Within MACE-MPA-0 (machine-learned potential), Ir$_3$Ta$_4$ [P6/mmm, No. 191] is found to have a bulk modulus of 272 GPa.
Within HISS, TaWB [P4/mbm] is found to have a bulk modulus of 317 GPa.